{"compound": "Pb2SiGe2", "space_group": "Cm", "system": "+2% uniaxial strain along [100], other dimensions held", "method": "PET-MAD-S 1.6 (machine-learned potential)", "energy relative to the unstrained structure [meV/atom]": 2.869, "uniaxial stress (tension positive) [GPa]": 1.572}
{"compound": "monoclinic Sr₃Mg₂Sb₄", "space_group": "C2/m, monoclinic", "method": "MACE-MPA-0 (machine-learned potential)", "incompressibility [GPa]": 31}
{"compound": "Mn2Au3", "space_group": "I4/mmm", "system": "+3% biaxial strain in the (001) plane, other dimensions held", "method": "MACE-MPA-0 (machine-learned potential)", "energy relative to the unstrained structure [meV/atom]": 19.13, "mean biaxial stress (tension positive) [GPa]": 5.550}
{"compound": "cubic Ba₂CdSeO₆", "space_group": "Fm3̄m, cubic", "method": "DFT-HSE06", "ΔEf [eV/atom]": -1.78}
{"compound": "orthorhombic Ba₂CoNiN₂", "space_group": "Pmmm, orthorhombic", "method": "DFT-r2SCAN", "theoretical energy gap [eV]": 0.00}
{"compound": "rhombohedral Cu₂Se₃", "space_group": "R3̄m, rhombohedral", "method": "r2SCAN+D3(BJ)", "ΔEf [eV/atom]": -0.04}
{"compound": "tetragonal ScO₂", "space_group": "P4₂/mnm, tetragonal", "method": "HISS", "cell volume per atom [Å³ per atom]": 12.6}
{"compound": "La4Bi3Te", "space_group": "P2/c", "method": "DFT-r2SCAN", "cell volume per atom [Å³ per atom]": 36.3}
{"compound": "C8H12S4", "space_group": "P-1", "system": "at 0.5 GPa", "method": "DFT (LDA)", "electron effective mass m* [mₑ]": 2.44}
{"compound": "monoclinic CoPtAuAgSn₄", "space_group": "Cm, monoclinic", "system": "using the CoNiAuAgSn₄ cell parameters", "method": "DFT-PBEsol", "theoretical energy gap [eV]": 0.00}
{"compound": "LaCoAl6", "space_group": "P4/mmm", "method": "PET-OMat-S (machine-learned potential)", "lowest optical phonon frequency at Γ (imaginary shown as negative) [cm^-1]": 71.21}
{"compound": "tetragonal TiRu₅Al₄", "space_group": "P4/mmm, tetragonal", "method": "PET-OMat-S (machine-learned potential)", "ΔEf [eV/atom]": -0.66}
{"compound": "fcc Fe", "space_group": "Fm3̄m, cubic", "system": "-1.5% strain applied along the [110] axis", "method": "r2SCAN+SOC", "magnetic moment [μB per atom]": 2.79, "lab value": "Fe (fcc, Fm-3m): saturation moment per atom 2.5 μB (film, metastable fcc, epitaxial, high-spin, lattice constant 3.65 A)"}
{"compound": "monoclinic Li₂ScMnSe₄", "space_group": "P2/m, monoclinic", "method": "AM05", "remark": "doubtful: it includes the strain energy of another functional's geometry", "ΔEf [eV/atom]": -1.17}
{"compound": "orthorhombic Sc₆IrCo₅", "space_group": "Cmmm, orthorhombic", "system": "+4.5% strain applied along the [001] axis", "method": "MS-PBEl", "remark": "doubtful", "maximum local spin moment [Bohr magnetons]": 1.007}
{"compound": "Sn6H12N3OP", "space_group": "R3m", "method": "HSE06+D3", "ρ_calc [g/cm³]": 3.395, "average nearest-neighbor distance ⟨dNN⟩ [angstrom]": 1.732, "cell parameter a [angstrom]": 12.32, "length of lattice vector c [angstrom]": 9.075, "Sn-site bond length averaged over the 2 nearest neighbours [angstrom]": 1.708}